Calculated properties

Compound & Symmetry & Functional & Volume [A^3/atom] \\
\hline
K2AgCuTe2 & P-6m2 & SevenNet-0 (machine-learned potential) & 31.7 \\
Nb6Pt7 & R-3m & HISS & 16.3 \\